## orthorhombic Al6CuNi4Rh (space group Amm2), neutral interstitial hydrogen, 24-atom cell
HSE06 results
average DOS within approximately ±0.4 eV of the Fermi level: 0.258 states/eV per atom

## cubic SnGaNi (space group F-43m)
AM05+U results
average DOS within approximately ±0.4 eV of the Fermi level: 0.331 states/eV per atom

## trigonal AlIr2Y3Mg3 (space group P31m), substitutional silver on the iridium site, 1 in 6
r2SCAN results
average DOS within approximately ±0.4 eV of the Fermi level: 0.599 states/eV per atom

## tetragonal Au2SmSi2 (space group I4/mmm)
PBEsol results
average DOS within approximately ±0.4 eV of the Fermi level: 1.710 states/eV per atom
spin polarization near the Fermi level: 83.50 %
maximum spin magnetic moment on a single atom: 5.567 Bohr magnetons

## Pd9Al2Bi (space group P4/mmm), Sn substituting for Bi, 1 in 4
rev-vdW-DF2 results
average DOS within approximately ±0.4 eV of the Fermi level: 0.543 states/eV per atom

## Y6Au5Sn (space group Cmmm), neutral Y interstitial, 36-atom cell
r2SCAN+SOC results
average DOS within approximately ±0.4 eV of the Fermi level: 0.606 states/eV per atom

## tetragonal Ta4N5 (space group I4/m), substitutional yttrium on the tantalum site, 1 in 16
r2SCAN results
average DOS within approximately ±0.4 eV of the Fermi level: 0.170 states/eV per atom

## tetragonal GaRh2CaGe (space group I4mm)
r2SCAN+SOC results
average DOS within approximately ±0.4 eV of the Fermi level: 0.388 states/eV per atom

## BaMg8Al4 (space group I4/mmm), Cd substituting for Mg (10-fold site), 1 in 32
r2SCAN+SOC results
average DOS within approximately ±0.4 eV of the Fermi level: 0.360 states/eV per atom

## monoclinic Ga2In5As2Sb5 (space group Cm)
HSE06 results
average DOS within approximately ±0.4 eV of the Fermi level: 0.047 states/eV per atom

## trigonal Pd6Ge2S (space group P31m)
HSE06 results
average DOS within approximately ±0.4 eV of the Fermi level: 0.313 states/eV per atom

## B2 AlPd (space group Pm-3m)
rev-vdW-DF2 results
average DOS within approximately ±0.4 eV of the Fermi level: 0.336 states/eV per atom

## VCo2 (space group C2/m)
PBEsol results
average DOS within approximately ±0.4 eV of the Fermi level: 1.388 states/eV per atom
spin polarization near the Fermi level: -28.61 %
maximum spin magnetic moment on a single atom: 0.759 Bohr magnetons

## monoclinic Mo3V3B4 (space group C2), substitutional chromium on the vanadium site (6-fold site), 1 in 9
HSE06 results
average DOS within approximately ±0.4 eV of the Fermi level: 0.339 states/eV per atom

## orthorhombic Sn2Ca7GeN2 (space group Cmmm), neutral missing calcium atom (site 2 of 4), 24-atom cell
HSE03 results
average DOS within approximately ±0.4 eV of the Fermi level: 0.280 states/eV per atom

## hexagonal Zr5Si4 (space group P63/mcm), neutral missing zirconium atom (7-fold site), 36-atom cell
PBEsol results
average DOS within approximately ±0.4 eV of the Fermi level: 0.585 states/eV per atom

## CuAl2-type In2Ag
SG4 results
average DOS within approximately ±0.4 eV of the Fermi level: 0.387 states/eV per atom

## orthorhombic InIrSc2O8 (space group Cmmm), neutral iridium on the scandium site, 24-atom cell
r2SCAN+rVV10 results
average DOS within approximately ±0.4 eV of the Fermi level: 0.471 states/eV per atom

## orthorhombic Ga2AlNi6Y6 (space group Immm)
PBEsol results
average DOS within approximately ±0.4 eV of the Fermi level: 0.776 states/eV per atom
ΔH_mix relative to Y2Ni2Ga (Immm) and Y2Ni2Al (Immm): -0.228 meV/atom

## tetragonal NiRu2B2 (space group P4/mbm), neutral missing boron atom, 40-atom cell
r2SCAN results
average DOS within approximately ±0.4 eV of the Fermi level: 0.625 states/eV per atom

## cubic AlTiSr2O6 (space group Fm-3m), neutral missing strontium atom, 40-atom cell
MS1 results
average DOS within approximately ±0.4 eV of the Fermi level: 0.602 states/eV per atom

## tetragonal V2TiHfGe2 (space group I4mm), substitutional niobium on the titanium site, 1 in 5
PBEsol results
average DOS within approximately ±0.4 eV of the Fermi level: 0.547 states/eV per atom

## Co2PtCu4Al3 (space group P3m1), neutral Co vacancy (11-fold site), 30-atom cell
r2SCAN results
average DOS within approximately ±0.4 eV of the Fermi level: 0.456 states/eV per atom
spin polarization near the Fermi level: -22.98 %
total spin moment ms of the cell: 8.524 Bohr magnetons
maximum spin magnetic moment on a single atom: 1.859 Bohr magnetons

## cubic NiLiK2F6 (space group Fm-3m), substitutional rubidium on the potassium site, 1 in 6
r2SCAN results
average DOS within approximately ±0.4 eV of the Fermi level: 0.143 states/eV per atom
spin polarization near the Fermi level: -31.20 %
total spin moment ms of the cell: 6.298 Bohr magnetons
maximum spin magnetic moment on a single atom: 2.155 Bohr magnetons

## rhombohedral Ti3Ta5C8 (space group R3m)
r2SCAN results
average DOS within approximately ±0.4 eV of the Fermi level: 0.277 states/eV per atom

## rhombohedral GaAgPd2Sc4 (space group R-3m)
LDA results
average DOS within approximately ±0.4 eV of the Fermi level: 0.796 states/eV per atom

## rhombohedral Ti2CGe (space group R-3m), neutral missing carbon atom, 28-atom cell
r2SCAN results
average DOS within approximately ±0.4 eV of the Fermi level: 0.528 states/eV per atom

## orthorhombic Co4Rh2MoW (space group Amm2), substitutional rhenium on the molybdenum site, 1 in 4
PBEsol results
average DOS within approximately ±0.4 eV of the Fermi level: 0.851 states/eV per atom
spin polarization near the Fermi level: -1.36 %
total spin moment ms of the cell: 6.281 Bohr magnetons
maximum spin magnetic moment on a single atom: 0.544 Bohr magnetons

## orthorhombic Al3NbTi2 (space group Cmmm), substitutional zinc on the aluminum site (next to 4 Al, 2 Nb and 6 Ti), 1 in 18
PBEsol results
average DOS within approximately ±0.4 eV of the Fermi level: 0.705 states/eV per atom

## tetragonal Ir2BaBP (space group I4mm), neutral boron on the phosphorus site, 25-atom cell
HSE06 results
average DOS within approximately ±0.4 eV of the Fermi level: 0.182 states/eV per atom

## hexagonal AlB2 (space group P6/mmm), substitutional fluorine on the boron site, 1 in 36
BEEF-vdW results
average DOS within approximately ±0.4 eV of the Fermi level: 0.126 states/eV per atom

## tetragonal Pd2CaGeSi (space group I4mm), substitutional tin on the silicon site, 1 in 5
PBEsol results
average DOS within approximately ±0.4 eV of the Fermi level: 0.503 states/eV per atom